First-principles data

[HISS] hydrogen interstitial (H_i) in amorphous Ga-Zn oxide with Ga:Zn = 1:2, number of atoms: 156, sample index: 4, Fermi level: CBM, reference: ½H₂ (remark: a learned potential made the glass; not checked against measurements; includes a lasting rearrangement of the glass): formation energy at the most stable site (charge -1, as a hydroxyl beside two trapped electrons) = -0.17 eV